compound  space group  case  functional  remark  result  measured
HfTi2SiO8  #47  pressure: 5 GPa  r2SCAN  -  harmonic average of the effective mass of holes over crystal directions 2.194 m_e  -
AgIn intermetallic  #12  (001) plane strained biaxially by -3.6%  r2SCAN  -  cell parameter a 4.926 Å; lattice parameter b 3.436 Å; lattice constant c 5.018 Å; density 9.224 g/cm3; nearest-neighbor distance averaged over all atoms 2.878 Å; minimum first-shell coordination distance d_min of Ag 2.878 Å  -
ordered SnS0.75Se0.5Te0.75  #6  under uniaxial strain of -1.2% in the [010] direction  vdW-DF2  doubtful: it includes the strain energy of another functional's geometry  strain energy Es 9.155 meV/atom  -
Ge2Sn  #164  -  LDA  -  density of states N(E) averaged over approximately EF ± 0.2 eV 0.053 states/eV per atom  -
AlMo  Cmmm  -  PBE  -  softest optical mode frequency at q = 0 (negative if unstable) 78.98 cm^-1  -
ordered Sn0.5Ge0.25Si0.25O2  #35  (010) plane strained biaxially by -3.6%  HSE06@PBE  -  calculated lowest direct band-gap energy E_dir 4.113 eV  -
vanadium cobalt silicide VCo4Si10  #139  -  MACE-MPA-0 (machine-learned potential)  -  bulk modulus K 156 GPa  -
potassium lanthanum titanium oxide KLaTi2O6  #25  -  PBE  -  average electron effective mass 0.59 m_e  -
ordered GaTe0.5Se0.5  #160  -  PBEsol+D3(BJ)  -  V/N 26.1 A^3/atom  -
ordered Hg0.2Zn0.8S0.6Se0.4  #8  (0001) plane strained biaxially by -1%  PBEsol  -  strain energy Es 1.883 meV/atom; average of the two in-plane principal stresses (tension taken as positive) -1.268 GPa  -
ZrSiC2  R3m  -  GLLB-SC  -  average electron effective mass 0.60 m_e  -
BAlN2  #115  -  RPBE  -  ΔHf -0.81 eV per atom  -
KLi2BN2  I4/mmm  +1% biaxial strain in the (110) plane  PET-MAD-S 1.6 (machine-learned potential)  -  strain energy Es 1.040 meV/atom; average of the two in-plane principal stresses (tension taken as positive) 1.445 GPa  -
GeZrO4  #7  -  PBEsol  doubtful  harmonic average of the effective mass of holes over crystal directions 3.247 m_e  -
PbZnSeTe  #160  -  PW91  -  calculated lowest direct band-gap energy E_dir 0.950 eV  -
P  Cmce  +2.4% biaxial strain in the (010) plane, other dimensions held  PBE+D4  -  softest optical mode frequency at q = 0 (negative if unstable) 106.4 cm^-1  -
SnZnO2  P4mm  -  PBE+D3(BJ)  -  calculated bandgap 1.46 eV  -
ordered Si0.5Ge0.5  #164  (11-20) in-plane biaxial strain of +2.4%, no out-of-plane cell relaxation  GFN1-xTB (tight binding)  -  calculated bandgap 0.00 eV  Si0.5Ge0.5 (alloy, amorphous): optical gap = 1.45 eV (film, hydrogenated a-Si,Ge:H, about 50 at.% Ge, glow discharge, Tauc plot)
Ge2Sb2SeTe4  Cm  -3% biaxial strain in the (010) plane  MACE-MPA-0 (machine-learned potential)  -  strain energy Es 6.499 meV/atom; average of the two in-plane principal stresses (tension taken as positive) -1.165 GPa  -
Pb3Ge5  Pm  -  PET-OMAD-S (machine-learned potential)  -  softest optical mode frequency at q = 0 (negative if unstable) 31.19 cm^-1  -
strontium phosphide Sr3P4  #43  -  SevenNet-0 (machine-learned potential)  -  ΔHf -0.98 eV per atom  -
Th2SbN2  I4/mmm  -3% biaxial strain in the (001) plane, other dimensions held  CHGNet 0.3.0 (machine-learned potential)  without LO-TO splitting  maximum zone-center phonon frequency (no LO-TO splitting) 394 cm^-1  -
Ti2Rh3Co3 intermetallic  #115  (001) plane strained biaxially by +1%  PBE  -  density of states N(E) averaged over approximately EF ± 0.2 eV 1.220 states/eV per atom; spin polarization ratio near the Fermi energy -23.08 %; largest atomic spin magnetic moment 0.872 Bohr magnetons; strain energy Es 1.818 meV/atom; average of the two in-plane principal stresses (tension taken as positive) 2.428 GPa  -
Pt2Se3Te  P3m1  -1.6% biaxial strain in the (0001) plane  rev-vdW-DF2  -  relative change in the (0001) interplanar spacing 1.132 %  -
Li3BN2  I41/amd  -  PBE  -  calculated bandgap 3.27 eV  -
Ga3AlSbPAs2  Pm  -0.75% biaxial strain in the (001) plane  PET-MAD-S 1.6+D3(BJ) (machine-learned potential)  -  strain energy Es 1.198 meV/atom; average of the two in-plane principal stresses (tension taken as positive) -1.105 GPa  -
ordered CaMg0.5Hg0.5NI  #35  -  PBEsol  -  density 4.746 g/cm3; nearest-neighbor distance averaged over all atoms 2.342 Å; cell parameter a 7.651 Å; lattice parameter b 8.051 Å; lattice constant c 6.668 Å; mean bond length between the Hg site and its 2 nearest neighbours 2.119 Å  -
GdOBr  P4/nmm  -1% biaxial strain in the (001) plane  PBE+D3(BJ)  -  magnetic moment 2.33 μ_B/atom  -
ordered Ba0.5Sr0.5HfO3  #25  pressure: 3 GPa  r2SCAN  -  cell parameter a 4.112 Å; lattice parameter b 8.223 Å; lattice constant c 4.112 Å; density 8.096 g/cm3; nearest-neighbor distance averaged over all atoms 2.217 Å; mean bond length between the Hf site and its 6 nearest neighbours 2.056 Å  -
anti-Ruddlesden–Popper Ca4As2O  I4/mmm  -  HSE06  -  calculated lowest direct band-gap energy E_dir 2.239 eV  -
LuBi2O4Cl  P4/mmm  -1.5% biaxial strain in the (001) plane, other dimensions held  TASK  -  calculated lowest direct band-gap energy E_dir 3.028 eV  -
iron nitride Fe4N  #215  -  PBEsol  -  density of states N(E) averaged over approximately EF ± 0.2 eV 1.196 states/eV per atom; spin polarization ratio near the Fermi energy -59.82 %; largest atomic spin magnetic moment 1.773 Bohr magnetons  Fe4N (γ', Pm-3m): ordered moment = 2.01 μB (for Fe, Fe(II) face-centre site, neutron or hyperfine field)